Calculated properties

1. N2 on Mo(110) with 5.3 preadsorbed CN per nm², supercell area of 1.12 nm²: rev-vdW-DF2 (remark: this method missed its lab check on clean surfaces) Ead (negative = bound) -0.74 eV, shift in adsorption energy vs. the clean surface (positive if weaker) 0.87 eV
2. Si(NCO)4 adsorbed on hydroxylated α-Al2O3(0001) with 15.3 × 10¹⁴ bridging OH per cm², adsorbed as the whole molecule, 0.73 per square nanometre: HSE06-D3//r2SCAN+rVV10 (remark: not checked against measurements) energy of adsorption, negative when adsorption is favorable -1.04 eV
3. hydroxylated monoclinic ZrO2(001) (7.5 bridging OH per nm²) with adsorbed HfCl4, adsorbed as the whole molecule, 0.93 per square nanometre: HSE06-D3//r2SCAN+rVV10 (remark: not checked against measurements) energy of adsorption, negative when adsorption is favorable -3.00 eV
4. TiCpCl3 adsorbed on Si-terminated C54-TiSi2(111): rev-vdW-DF2 (remark: this method missed its lab check) Ead (negative = bound) -0.59 eV, reaction energy to form it from solid titanium and gaseous CH4, HCl and H2 0.55 eV